Computed values

As measured, unstrained NiTi (martensite, P21/m) has a band gap of 0 eV (metallic, no gap). Calculations on NiTi (P21/m) (-2% uniaxial strain along [100]) with DFT-HSE06 yield a calculated E_gap of 0.00 eV.

With r²SCAN+SOC, we obtain for TaWMo4 (Cmmm) a ΔHf of -0.10 eV atom⁻¹.

Calculations on MgAgInSn (P3m1) with DFT-r2SCAN yield an electrical resistivity at 300 K of 21.2 μΩ cm.

Calculations on In2PbBi2 (C2/m) with mBEEF (remark: doubtful) yield a density of electronic states g(E) within roughly 0.2 eV on either side of the Fermi level of 0.361 states/eV per atom.

With Stillinger-Weber (force field), we obtain for Zn8Se5Te3 (P3m1) an atomic volume of 24.9 Å³ per atom.

With DFT (LDA), we obtain for Sn2S3Te (Pmn21) a density of electronic states g(E) within roughly 0.4 eV on either side of the Fermi level of 0.153 states/eV per atom.

Calculations on pyrite-type SnO2 (+1.5% shear strain between [110] and [001]) with DFT-PBEsol yield a lowest optical phonon frequency at Γ (imaginary shown as negative) of 91.36 cm⁻¹.

Calculations on HfPb2GeO8 (Cmmm) with r²SCAN+rVV10 yield an electron effective mass of 0.21 m_0.

Calculations on ZnY4Se7 (Cm) with DFT-PBEsol yield an atomic volume of 23.9 Å³ per atom.

Calculations on V6WSn (Pm-3) with PET-OMat-S (machine-learned potential) yield a lowest optical phonon frequency at Γ (imaginary shown as negative) of 96.19 cm⁻¹.

With HSEsol, we obtain for Mg5CdPt4Au2 (I4/mmm) (at 10 GPa) an atomic volume of 15.0 Å³ per atom.

With DFT-HSE06, we obtain for BaPtZnIn (R3m) a density of electronic states g(E) within roughly 0.2 eV on either side of the Fermi level of 0.448 states/eV per atom, a Fermi-surface average of vF of 5.367 10⁵ m/s, a VRH shear modulus G of 17.07 GPa, an isotropic Young's modulus in the Voigt–Reuss–Hill (VRH) scheme of 46.19 GPa, an elastic stiffness c11 of 99.84 GPa and an elastic stiffness c12 of 50.17 GPa.

With DFT-r2SCAN, we obtain for ScPt2Ag (I4/mmm) (on the lattice of ScPt2Zn) a density of electronic states g(E) within roughly 0.2 eV on either side of the Fermi level of 0.290 states/eV per atom, a Fermi-surface average of vF of 6.791 10⁵ m/s, a direction-averaged Drude plasma frequency of 5.058 eV, an intraband plasma frequency ωp (E ∥ ab) of 4.764 eV, a bare c-axis plasma frequency ωp,c of 5.600 eV and a ρ0λ averaged over transport directions of 14.64 10⁻¹⁶ Ω m².

Calculations on YScO4 (Cm) (+2% biaxial strain in the (010) plane) with DFT-r2SCAN yield a unit-cell edge length a of 6.821 Å, a b-axis lattice constant of 3.483 Å, a lattice constant c of 6.064 Å, a density of 4.587 g/cc, a nearest-neighbor distance averaged over all atoms of 1.938 Å and a shortest Y–neighbor distance in the first coordination shell of 2.223 Å.

Calculations on Zn3Ag3Al2 (P-62m) with DFT-PBEsol (remark: doubtful: the cell is unstable against strain in DFT) yield an elastic stiffness c11 of 60.82 GPa, an elastic stiffness c12 of 139.0 GPa, an elastic stiffness c13 of 68.03 GPa, an elastic stiffness c33 of 138.3 GPa and an elastic stiffness c44 of 5.59 GPa.

Calculations on Ca2O2BrCl (C2/m) with r²SCAN+D3(BJ) yield a density of 3.089 g/cc, a nearest-neighbor distance averaged over all atoms of 2.214 Å, a unit-cell edge length a of 18.42 Å, a b-axis lattice constant of 4.401 Å, a lattice constant c of 6.228 Å and a cell angle beta (conventional cell) of 104.3 degrees.

Calculations on Pb4Sn2SeSTe4 (C2) with r²SCAN+rVV10 yield a ΔHf of -0.46 eV atom⁻¹.

With DFT-r2SCAN, we obtain for ScInAl2N4 (P2/m) (-1% biaxial strain in the (001) plane) a unit-cell edge length a of 5.205 Å, a b-axis lattice constant of 3.031 Å, a lattice constant c of 5.344 Å, a density of 5.617 g/cc, a nearest-neighbor distance averaged over all atoms of 2.100 Å and a shortest In–neighbor distance in the first coordination shell of 2.238 Å.

With DFT-r2SCAN, we obtain for Ba3SrBr4I4 (I4mm) an electron effective mass of 0.50 m_0.

With DFT-PBEsol, we obtain for RaSr2Se3 (P-3m1) (+2% biaxial strain in the (11-20) plane) (remark: without LO-TO splitting) a highest optical phonon frequency at Γ of 173 cm⁻¹.

With DFT-r2SCAN, we obtain for CaB2C2 (I4/mcm) (remark: without LO-TO splitting) a highest optical phonon frequency at Γ of 1297 cm⁻¹.

With DFT (LDA), we obtain for Y2AlInBr8 (P-1) (remark: doubtful) an electron effective mass of 0.89 m_0.

Calculations on Y2PtAu (P4/mmm) with DFT-r2SCAN yield a calculated E_gap of 0.00 eV.

Calculations on Pd3CuZn2 (P4/mmm) with r²SCAN-L yield an atomic volume of 14.0 Å³ per atom.

With DFT-PBEsol, we obtain for Ca2SbH (P4/nmm) a calculated E_gap of 0.33 eV.

Calculations on AgTaWMo (Pmmm) with DFT-PBEsol yield an electrical resistivity at 300 K of 26.7 μΩ cm.

Calculations on MgZnSSe (R3m) (at 1.5 GPa) with DFT (LDA) yield a calculated E_gap of 1.50 eV.

Calculations on Ta3Co (P4/mmm) with SOGGA yield a lowest optical phonon frequency at Γ (imaginary shown as negative) of 105.1 cm⁻¹.

Calculations on BaSr2Al2MoO9 (P-3m1) with r²SCAN+D3(BJ)-ATM yield an atomic volume of 11.6 Å³ per atom.

With DFT-PBEsol, we obtain for CrB3 (R-3m) (remark: without LO-TO splitting) a highest optical phonon frequency at Γ of 1007 cm⁻¹.

With DFT-r2SCAN, we obtain for Fe2Co3Pt (P4mm) a density of electronic states g(E) within roughly 0.2 eV on either side of the Fermi level of 0.808 states/eV per atom, a spin polarisation in the vicinity of the Fermi level of -69.67 % and a largest on-site spin moment of 3.134 μ_B.

Calculations on Sc2Mn2CoNi3 (Fmmm) with DFT-r2SCAN yield an atomic volume of 13.8 Å³ per atom.